DFT results

MS0 run on SnAlSc₆ (P4/mmm, No. 123) finished: density of states within about 0.4 eV of the Fermi energy = 1.402 states/eV per atom
HSE06 run on BiIn₂RuO₈ (Cmmm, No. 65), point defect V_In⁰, 24-atom cell, from the pure elements (remark: doubtful: it includes the strain energy of another functional's geometry) finished: E_form = 8.02 eV
r²SCAN run on ZnPd₂Sc₃, thin (110)-oriented layer, about 9 Å thick, with Ni for the outermost Pd finished: density of states within about 0.2 eV of the Fermi energy = 0.725 states/eV per atom
r2SCAN+SOC run on Al₃Ag₅ (C2/m, No. 12) finished: density of states within about 0.2 eV of the Fermi energy = 0.241 states/eV per atom
rev-vdW-DF2 run on Sn₂HfS₆ (C2/m, No. 12), freestanding sheet, 2 layers finished: ionization energy = 6.74 eV
GGA-PBEsol run on Al₃Co₄Fe (P4/mmm, No. 123) finished: magnetic moment per atom = 0.64 Bohr magnetons per atom
HSE12s run on La₄Mg₃Ge (110) surface (P4/mmm, No. 123), 13.9 Å film finished: electron work function = 3.28 eV
GAM run on CoRu₈Mo₅ (Cm, No. 8), point defect W_Mo (next to 8 Mo and 4 Ru), 1 in 15 finished: density of states within about 0.4 eV of the Fermi energy = 1.058 states/eV per atom
PET-OMat-S (machine-learned potential) run on Li3LaAs2 (P-3m1), (10-10) surface, 14.9 Å film finished: surface energy = 1.00 J/m^2
HISS run on V₅Ti (P2/m, No. 10) (remark: doubtful: it relaxed to a cell whose proportions differ from the given one's by over 8%) finished: calculated band gap = 0.00 eV
HSE06 run on Hf₂MgC (11-20) surface (R-3m, No. 166), 9.8 Å film finished: density of states within about 0.2 eV of the Fermi energy = 0.562 states/eV per atom
HSE06 run on ZnCdBeTe₃ (11-20) surface (P3m1, No. 156), 6.4 Å film finished: calculated band gap = 2.32 eV
r²SCAN run on BiIn₂LaSe₄ (P2/m, No. 10) finished: calculated widest DOS gap near the Fermi level E_F = 0.222 eV, calculated E_LUMO − E_HOMO = 0.222 eV
HSE06 run on AgCsSiAs₂ (C2/m, No. 12), point defect V_Ag⁰, 30-atom cell, from the pure elements (remark: doubtful: it includes the strain energy of another functional's geometry) finished: E_form = 1.11 eV
v2-sregTM run on Al₂Ga₃N₃As₂ (R3m, No. 160) finished: density of states within about 0.4 eV of the Fermi energy = 0.120 states/eV per atom
GGA-PBEsol run on SnMgF₆ (R-3, No. 148), point defect Bi_Sn, 1 in 4 (remark: doubtful: differences from other cells or methods may come from unequal k-meshes, smearings or other settings) finished: maximum local spin moment = 0.181 μ_B
r²SCAN run on Zr4Sb2AsP (P-3m1), neutral Sb vacancy, 32-atom cell finished: average outward movement of the atoms coordinating the defect site = 0.047 angstrom, largest displacement of a host atom = 0.066 angstrom
v2-sregTM run on Nb₃CN₂ (P2₁, No. 4), point defect H_N (site 1 of 2), 1 in 8 finished: density of states within about 0.4 eV of the Fermi energy = 0.367 states/eV per atom
GGA-PBEsol run on D019 PtCo₃ (0001) surface (P6₃/mmc, No. 194), 6.1 Å film (remark: doubtful) finished: density of states within about 0.2 eV of the Fermi energy = 0.950 states/eV per atom, spin polarization P close to the Fermi level = -59.24 %
AM05 run on Zr₃GeO₈ (I-42m, No. 121), point defect Co_Ge, 1 in 4 (remark: doubtful: it includes the strain energy of another functional's geometry) finished: substitution energy E_sub = 3.87 eV
evGW0@r2SCAN run on Ga₃P₂As (R3, No. 146) finished: calculated widest DOS gap near the Fermi level E_F = 1.945 eV, calculated E_LUMO − E_HOMO = 1.945 eV
HSE06 run on BiPtCa₄O (I4mm, No. 107), point defect V_O⁰, 35-atom cell finished: density of states within about 0.4 eV of the Fermi energy = 0.308 states/eV per atom
SOGGA run on CeIr2Sn2 (P4/nmm) finished: density of states within about 0.2 eV of the Fermi energy = 1.471 states/eV per atom, spin polarization P close to the Fermi level = 57.58 %, maximum local spin moment = 0.608 μ_B
GGA-PBEsol run on Cs₃F₂Cl (10-10) surface (P-3m1, No. 164), 7.6 Å film finished: surface energy = 0.29 J/m^2
LDA run on Al₃NiSc₃Si₂, thin (10-10)-oriented layer, about 11 Å thick (on the ordered crystal's own axes) finished: density of states within about 0.2 eV of the Fermi energy = 0.377 states/eV per atom
optPBE-vdW run on Mg9Si5 (P63/m), Ga substituting for Si (site 2 of 3), 1 in 10 finished: substitution energy E_sub = 0.14 eV
HSE06 run on TiTa₂Si₃C₆ (P3m1, No. 156), point defect Ti_Ta⁰ (site 1 of 2), 36-atom cell, from the pure elements (remark: doubtful: it includes the strain energy of another functional's geometry) finished: E_form = -0.68 eV
r2SCAN-L run on CaSrBa₂Se₂S₂ (P2/m, No. 10) finished: hole effective mass m_h* harmonically averaged over directions = 0.600 m_0
r2SCAN+rVV10 run on NiCoMo₂ (P4/mmm, No. 123), point defect V_Co⁰, 32-atom cell, from the pure elements (remark: doubtful: it includes the strain energy of another functional's geometry) finished: E_form = 2.19 eV
WC run on TiSi3TaC5 (P3m1) finished: density of states within about 0.4 eV of the Fermi energy = 0.201 states/eV per atom
HSE06 run on Si₁₃C (Imm2, No. 44), point defect V_Si⁰ (site 4 of 7), 28-atom cell (remark: doubtful: the moment doesn't fit the electron count, so bands are partly filled on this k-mesh) finished: calculated E_LUMO − E_HOMO = 0.000 eV, cell spin magnetic moment = 1.25 μ_B, maximum local spin moment = 0.196 μ_B
rVV10 run on InHS (P-1, No. 2), point defect Sb_S, 1 in 8 (remark: doubtful: the moment doesn't fit the electron count, so bands are partly filled on this k-mesh) finished: calculated widest DOS gap near the Fermi level E_F = 1.081 eV, calculated E_LUMO − E_HOMO = 0.000 eV